DFT results

* C49 HfSi$_2$ (space group Cmcm): BLYP density of states within about 0.2 eV of the Fermi level 0.225 states/eV per atom
* ordered Zr$_{0.5}$Ti$_{0.5}$Si, film with its surfaces parallel to the (100) planes, ~10 Å thick, indexed on the ordered crystal's axes, outermost Zr replaced by Ta: GGA-PBE density of states within about 0.2 eV of the Fermi level 0.496 states/eV per atom